Computed values

formula & system & theory & remark & ⁷¹Ga C_Q [MHz] & quadrupolar asymmetry parameter η$_{Q}$ \\
\hline
melt-quenched amorphous InGaZnO$_{4}$ (quench rate 270 K/ps) & Ga atom (neighbours O at 1.85, 1.87 and 1.92 Å; H at 1.57 Å; nearest metal Zn at 3.04 Å; 1.57 Å from the defect) at an O vacancy holding two H (charge +2; as one H on metal and a hydroxyl; the missing O was bonded to 2 In and 1 Ga; nearest metals Ga at 1.8 Å, In at 2.4 Å, Zn at 2.9 Å, In at 3.0 Å and In at 3.7 Å) & LAK on r2SCAN geometries & such values missed their lab check; a learned potential made the glass & -27.5 & 0.55 \\